Calculated properties

RPBE//rev-vdW-DF2 predicts that RhH(PF3)3(a) → RhH(PF3)2(a) + PF3(a), RhAl(110), Al/Rh termination (remark: this method puts whole depositions too far uphill) has a reaction energy (each species adsorbed separately) of -0.88 eV. rev-vdW-DF2//r2SCAN+rVV10 predicts that the reaction [C4H9S]* + Hf(NMe2)4 → NMe2* + [C4H9S]Hf(NMe2)3 (Hf(NMe2)4 = tetrakis(dimethylamido)hafnium) at a full inhibitor layer of butanethiol (bound by BuSH → C4H9S* + H*; 0.7 per nm²) on dried a-SiO2 with strained, exposed Si sites and 1.4 free OH/nm² (1.45 nm² surface unit cell) (remark: not checked against measurements; one patch of a glass that a learned potential made; the separated products may be too high; the slab has a lower form) has a reaction energy (from the separated reactants to the separated products) of -0.22 eV. r2SCAN+rVV10 predicts that the reaction MoCl5 → MoCl4* + Cl* at a full inhibitor layer of butyl(dimethylamino)dimethylsilane (bound by SiMe2(nBu)(NMe2) + H* → SiC6H15* + C2H7N; 2.7 per nm²), less one molecule per cell, on amorphous Al2O3 with 7.2 OH per nm² (1.11 nm² cell) (remark: not checked against measurements; one patch of a glass that a learned potential made; the reference layer relaxed to a lower form; the slab has a lower form) has a reaction energy (from the separated reactants to the adsorbed products) of -0.84 eV. optB88-vdW//r2SCAN+rVV10 gives the reaction HfCl4 → HfCl3* + Cl* at a full inhibitor layer of bis(dimethylamino)dimethylsilane (bound by SiMe2(NMe2)2 → SiC6H17N2* + ½ H2; 1.9 per nm²) on clean Ru(0001) (1.57 nm² surface unit cell) (remark: not checked against measurements; the inhibitors move aside, over an unknown barrier) a reaction energy (from the separated reactants to the adsorbed products) of -1.12 eV. r2SCAN+rVV10//rev-vdW-DF2 gives AlHCl2* → AlHCl* + Cl* on W(110) (remark: this method puts whole depositions too far uphill) a reaction energy (each species adsorbed separately) of -0.42 eV. rev-vdW-DF2//r2SCAN+rVV10 gives the reaction [C4H9S]* + GaMe3 → Me* + [C4H9S]GaMe2 (GaMe3 = trimethylgallium) at a full inhibitor layer of butanethiol (bound by BuSH → C4H9S* + ½ H2; 5.9 per nm²) on clean Mo(110) (1.54 nm² surface unit cell) (remark: not checked against measurements; other bonds change too) a reaction energy (from the separated reactants to the adsorbed products) of 1.94 eV and a reaction energy (from the separated reactants to the separated products) of 2.66 eV. r2SCAN+rVV10//rev-vdW-DF2 predicts that the reaction H2O* + O* → 2 OH* on Si-terminated MnP-type RhSi(011) (axes b < a < c) (remark: not checked against measurements) has a reaction energy (each species adsorbed separately) of -2.11 eV. optB88-vdW//rev-vdW-DF2 gives SiF(CH3)3* → Si(CH3)3* + F* on Ir(111) (remark: not checked against measurements) a reaction energy (each species adsorbed separately) of 0.69 eV. r2SCAN+rVV10//rev-vdW-DF2 gives AlHCl2* → AlCl2* + H* on Rh(111) (remark: this method puts whole depositions too far uphill; the slab's lower magnetic state isn't used) a reaction energy (each species adsorbed separately) of -0.01 eV. rev-vdW-DF2 predicts that the surface reaction CH3CH(CH2)NC(CH3)N_ads → CH3C(N)NCH(CH2)CH2_ads + H_ads on CoAl(110), Al/Co termination (remark: not checked against measurements) has a reaction energy (each species adsorbed separately) of 0.00 eV. HSE06-D3(BJ)//r2SCAN+rVV10 predicts that the reaction Mo(CO)6 → Mo(CO)5* + CO (neutral ligand's displacement) on hydroxylated monoclinic-phase HfO2 (-111), OH site density 2.3 per nm² terminal plus 2.3 per nm² bridging (surface cell area 1.31 nm²) (remark: not checked against measurements) has a reaction energy (from the separated reactants to the separated products) of -0.19 eV, a reaction energy (from the separated reactants to the adsorbed products, before desorption) of -0.56 eV and a desorption energy of the gaseous product of 0.37 eV. RPBE//rev-vdW-DF2 gives the elementary step Al(CH3)2BrCl* + TiBr3* → Ti(CH3)Br3* + Al(CH3)BrCl* on the Al-terminated (110) surface of γ-TiAl (remark: this method puts whole depositions too far uphill; may include the slab's own magnetism) a reaction energy (each species adsorbed separately) of -0.15 eV. r2SCAN+rVV10//rev-vdW-DF2 predicts that dissociation of adsorbed CH3OH into CH3O* and H* on Si-terminated NbSi2(10-12) (remark: not checked against measurements) has a reaction energy (each species adsorbed separately) of -1.43 eV. rev-vdW-DF2 gives the reaction SiBr2I* → SiBrI* + Br* on Si-terminated HfSi(210) (axes b < c < a) (remark: not checked against measurements) a reaction energy (each species adsorbed separately) of -0.43 eV. ωB97M-V//r2SCAN+rVV10 gives the reaction N-H* + Ru(cymene)(chd) → N-Ru(chd)(cymene·H)* (Ru(cymene)(chd) = (1,3-cyclohexadiene)(p-cymene)ruthenium) on amorphous Si3N4 with 4.3×10¹⁴ cm⁻² NH2 and 4.3×10¹⁴ cm⁻² NH (1.16 nm² surface unit cell) (remark: not checked against measurements; its edge-sharing tetrahedra may be unusually reactive; one patch of a glass that a learned potential made; the slab has a lower form) a reaction energy (from the separated reactants to the adsorbed products) of 0.57 eV. rev-vdW-DF2//r2SCAN+rVV10 gives the reaction [C6H4N3]* + MoO2Cl2 → Cl* + [C6H4N3]MoO2Cl* at a full inhibitor layer of benzotriazole (bound by benzotriazole → C6H4N3* + ½ H2; 5.0 per nm²), less one molecule per cell, on clean TiN(100) surface (1.78 nm² surface unit cell) (remark: not checked against measurements) a reaction energy (from the separated reactants to the adsorbed products) of 0.19 eV. rev-vdW-DF2 gives surface decomposition of AlClI* to AlCl* + I* on the Al termination of θ-CuAl2(001) (remark: this method puts whole depositions too far uphill) a reaction energy (each species adsorbed separately) of 0.16 eV. r2SCAN+rVV10//rev-vdW-DF2 gives the reaction iPr-amd* → CH3CH(CH3)NC(CH3)NC(CH3)CH3* + H* on Co/Si-terminated CoSi(100) (iPr-amd: N,N'-diisopropylacetamidinate) (remark: not checked against measurements; the slab's lower magnetic state isn't used) a reaction energy (each species adsorbed separately) of 0.26 eV. rev-vdW-DF2 predicts that cyclo[C(CH2CH3)(SiH3)CHCHCHCH]* decomposition to adsorbed ethylcyclopentadienyl and SiH3* over Si-terminated CoSi2(111) (remark: not checked against measurements) has a reaction energy (each species adsorbed separately) of -1.20 eV. optB88-vdW//rev-vdW-DF2 predicts that SiH3I* → SiH2I* + H* on Cu(111) (remark: not checked against measurements) has a reaction energy (each species adsorbed separately) of -0.69 eV. rev-vdW-DF2 gives dissociation of adsorbed CH3N into CH3* and N* on Si-terminated TaSi2(10-12) (remark: not checked against measurements; the surface itself rearranges) a reaction energy (each species adsorbed separately) of -0.28 eV. r2SCAN+rVV10 predicts that the reaction O-H* + Hf(NMe2)4 → O-Hf(NMe2)3* + HNMe2 (Hf(NMe2)4 = tetrakis(dimethylamido)hafnium) at a full inhibitor layer of acetylacetone (enol) (bound by Hacac + OH* → C5H7O2* + H2O; 3.1 per nm²) on a-Ta2O5 slab with 4.7 surface OH per nm² (1.27 nm² surface unit cell) (remark: not checked against measurements; one patch of a glass that a learned potential made; the slab has a lower form) has a reaction energy (from the separated reactants to the adsorbed products) of -1.38 eV. RPBE//r2SCAN+rVV10 predicts that the reaction SiH2Cl* → SiH2* + Cl* (decomposition of an adsorbed fragment; the group's Cl moves to a surface Si atom that is three or more bonds from its site, and its Si atom bonds to a surface Si atom that is two bonds from its site) at the two atoms of one dimer (Si-SiH2Cl and Si-Cl) on otherwise clean Si(001)-2×1 with in-plane strain ε∥ = −3.0% (surface cell area 2.22 nm²) (remark: not checked against measurements) has a reaction energy (to the product, at the best site found) of -0.70 eV. optB88-vdW//rev-vdW-DF2 predicts that the surface reaction Si(CH3)2(OC(CH3)(CHC(CH3)(O)))(ads) → acac(ads) + Si(CH3)2(ads) on Co(0001) (acac: acetylacetonate) (remark: not checked against measurements) has a reaction energy (each species adsorbed separately) of 0.19 eV. optB88-vdW//rev-vdW-DF2 predicts that the reaction Al(CH3)(Cp)* → Al(Cp)* + CH3* on Al-terminated Al3Ti(110) (remark: this method puts whole depositions too far uphill) has a reaction energy (each species adsorbed separately) of 0.07 eV. rev-vdW-DF2 predicts that the surface reaction SiBr3(a) → SiBr2(a) + Br(a) on the Si termination of hexagonal MoSi2(10-11) (remark: not checked against measurements; the surface itself rearranges) has a reaction energy (each species adsorbed separately) of -0.94 eV. rev-vdW-DF2 on r2SCAN+rVV10 geometries predicts that the reaction Si-O + H2 → Si-H + H-O of one molecule with one Si-O bond in vitreous HfSiO4 (min. found across such bonds) (remark: the same calculation in r2SCAN+rVV10 missed its lab check on reaction energies; a learned potential made the glass; the search is unsure in glasses with a metal; the attacked bond doesn't fully break) has a reaction energy (from the free gas and the empty glass, negative if favourable) of 0.26 eV. r2SCAN+rVV10//rev-vdW-DF2 predicts that the surface reaction C2H5* → C2H4* + H* on the Si-terminated PtSi(011) surface (axes b < a < c) (remark: not checked against measurements) has a reaction energy (each species adsorbed separately) of -0.30 eV.